Calculated properties

Formula & Space group & Method & Result \\
\hline
Cs5LiFe2F12 & R-3m & r2SCAN+U shifted to the HSE06 gap & refractive index at long wavelengths 1.50; electronic permittivity 2.25; refractive index at 589 nm 1.51; birefringence at long wavelengths 0.001; birefringence at 589 nm 0.001; Abbe number 63 \\
Be4KSbO7 & P63mc & r²SCAN & volume 8.9 Å³ per atom \\
sodium permanganate & P21/c & r2SCAN shifted to the HSE06 gap & refractive index at 589 nm (at 11° from c) 2.28; refractive index at 589 nm (along b) 2.31; refractive index at 589 nm (at 48° from a) 2.33 \\
HfNbCAs & P63mc & r²SCAN & field gradient Vzz (Hf) 3.67 ×10²¹ V/m²; field gradient's asymmetry (Hf) 0.00; quadrupole coupling size (Hf) 299 MHz; highest NQR line (Hf) 64.1 MHz; field gradient Vzz (Nb) -2.21 ×10²¹ V/m²; field gradient's asymmetry (Nb) 0.00 \\
Cu2Pd2P & Ccc2 & r²SCAN & mean Bader charge (Pd) -0.16 e; mean Bader charge (Cu) 0.30 e; mean Bader charge (P) -0.29 e \\
CaLa2Rh4Ga3 & P-4m2 & r²SCAN & mean Bader basin volume (Ca) 12.6 Å³; mean Bader basin volume (La) 22.2 Å³; mean Bader basin volume (Rh) 23.2 Å³; mean Bader basin volume (Ga) 16.7 Å³ \\
Ag2TiV2S6 & C2/m & r²SCAN & mean Bader charge (Ag) 0.41 e; mean Bader charge (Ti) 1.84 e; mean Bader charge (V) 1.52 e; mean Bader charge (S) -0.95 e \\
Hg2VO3(PO4) & Cm & r²SCAN & field gradient Vzz (V) 4.20 ×10²¹ V/m²; field gradient's asymmetry (V) 0.28; quadrupole coupling size (V) 5.28 MHz; highest NQR line (V) 1.12 MHz; field gradient Vzz (P) 3.92 ×10²¹ V/m²; field gradient's asymmetry (P) 0.09 \\